## monoclinic KSbTeSe(1 0 0) [P2$_1$/c]
r2SCAN+rVV10 results
valence band maximum below the vacuum level: 5.32 eV

## α-P$_3$N$_5$(1 0 0) [C2/c]
r2SCAN meta-GGA results
valence band maximum below the vacuum level: 6.93 eV

## BeThN2 [I-42d], (301) surface
r2SCAN meta-GGA results
valence band maximum below the vacuum level: 3.18 eV

## orthorhombic barium neodymium silver telluride (BaNdAgTe$_3$) [Cmcm], (1 3 0) face
r2SCAN+rVV10 results
remark: 4f levels left out
valence band maximum below the vacuum level: 4.46 eV

## rock-salt BaS [Fm-3m], (100) surface
r2SCAN meta-GGA results
valence band maximum below the vacuum level: 4.41 eV
experiment: BaS (cubic, Fm-3m): ionisation energy = 4.9 eV (298 K, photoelectric threshold)

## rhombohedral CsRb$_2$Ag$_3$Bi$_2$ intermetallic [R$\bar{3}$m], (0001) face
r2SCAN meta-GGA results
valence band maximum below the vacuum level: 2.80 eV

## rhombohedral Ge$_2$Sb(0001) [R$\bar{3}$m]
r2SCAN meta-GGA results
valence band maximum below the vacuum level: 5.02 eV

## orthorhombic barium magnesium oxide (BaMgO$_2$) [Pnma], (0 0 1) face
r2SCAN meta-GGA results
valence band maximum below the vacuum level: 4.63 eV

## monoclinic Zr$_5$P$_{10}$O$_{28}$F$_{14}$(1 0 0) [C2/m]
r2SCAN+rVV10 results
valence band maximum below the vacuum level: 8.16 eV

## chalcopyrite MgSiN$_2$(1 1 0) [I$\bar{4}$2d]
r2SCAN+rVV10 results
valence band maximum below the vacuum level: 5.51 eV

## trigonal Tl$_6$Se$_2$S(0001) [P$\bar{3}$]
r2SCAN+rVV10 results
valence band maximum below the vacuum level: 4.47 eV

## monoclinic Si$_3$B$_{22}$C$_4$(0 1 0) [Cm]
r2SCAN meta-GGA results
valence band maximum below the vacuum level: 5.26 eV

## cubic iron nitride (FeN) [F$\bar{4}$3m], (1 1 0) face
r2SCAN meta-GGA results
valence band maximum below the vacuum level: 4.37 eV

## monoclinic BiMnSiO$_5$(1 0 0) [C2/c]
r2SCAN meta-GGA results
valence band maximum below the vacuum level: 5.90 eV

## orthorhombic copper nickel oxide (CuNiO$_2$) [Cmme], (2 0 1) face
r2SCAN+U results
valence band maximum below the vacuum level: 4.78 eV

## tetragonal cesium iron telluride (CsFeTe$_2$) [I$\bar{4}$m2], (0 0 1) face
r2SCAN+rVV10 results
valence band maximum below the vacuum level: 1.59 eV

## defect stannite ZnGa2Se4 [I-42m], (103) surface
r2SCAN+rVV10 results
valence band maximum below the vacuum level: 6.31 eV

## orthorhombic Ba$_2$AsN$_3$(1 0 0) [Cmcm]
r2SCAN meta-GGA results
valence band maximum below the vacuum level: 1.73 eV

## trigonal PdAs$_2$O$_6$(0001) [P$\bar{3}$1m]
r2SCAN meta-GGA results
valence band maximum below the vacuum level: 5.94 eV

## bowieite (Rh$_2$S$_3$), (1 0 0) face
r2SCAN meta-GGA results
valence band maximum below the vacuum level: 5.25 eV

## tetragonal K$_2$SrTc$_2$O$_5$F$_2$(0 0 1) [P4/nmm]
r2SCAN meta-GGA results
valence band maximum below the vacuum level: 1.67 eV

## calcite-type SrCO$_3$(10$\bar{1}$4)
r2SCAN meta-GGA results
valence band maximum below the vacuum level: 5.70 eV

## tetragonal Ca$_2$CuFeO$_3$S(1 0 2) [P4/nmm]
r2SCAN meta-GGA results
valence band maximum below the vacuum level: 3.23 eV

## anti-bixbyite Be$_3$N$_2$(1 1 1)
r2SCAN meta-GGA results
valence band maximum below the vacuum level: 4.75 eV

## K3MoN3 [Cmcm], (110) surface
r2SCAN meta-GGA results
valence band maximum below the vacuum level: 2.97 eV

## alpha-Al$_2$O$_3$(01$\bar{1}$2)
r2SCAN meta-GGA results
valence band maximum below the vacuum level: 6.55 eV

## monoclinic AsSeS(1 1 $\bar{2}$) [C2/m]
r2SCAN+rVV10 results
valence band maximum below the vacuum level: 5.33 eV

## orthorhombic LiGe$_2$P$_3$(0 1 0) [Cmc2$_1$]
r2SCAN meta-GGA results
valence band maximum below the vacuum level: 5.28 eV

## CaMgAg2Bi2 [P21/m], (210) surface
r2SCAN+rVV10 results
valence band maximum below the vacuum level: 4.31 eV

## BeAlBO4(010) surface [Pc]
r2SCAN meta-GGA results
valence band maximum below the vacuum level: 7.21 eV

## monoclinic As$_2$Se$_3$(1 0 0) [C2/m]
r2SCAN meta-GGA results
valence band maximum below the vacuum level: 5.27 eV

## orthorhombic Cs$_3$SI(1 3 0) [Cmcm]
r2SCAN meta-GGA results
valence band maximum below the vacuum level: 3.20 eV